Crystal & Symmetry & System & Functional & Result \\
\hline
Mn7Fe & Fm-3m & neutral Mn vacancy (next to 12 Mn), 32-atom cell, Fe-rich & MACE-MPA-0 (machine-learned potential) & ΔEf 1.96 eV \\
Pt₃W & I4/mmm, tetragonal & - & DFT (PBEsol) & electronic DOS in a window of about ±0.4 eV centered on the Fermi energy 0.663 states/eV per atom \\